According to r2SCAN+rVV10, Ti(NMe2)4 adsorbed on hydroxylated bixbyite In2O3(111), with 3.4 bridging OH per nm² (coverage 0.56 × 10¹⁴ cm⁻², molecular state) (remark: a bond of the surface opens) has a shortest bond from adsorbate N to surface In of 2.40 Å, a shortest bond from adsorbate Ti to surface O of 2.01 Å, a largest change in Ti-N bond length on adsorption of 0.238 Å, a largest change in C-N bond length on adsorption of 0.038 Å and a largest change in C-H bond length on adsorption of -0.011 Å.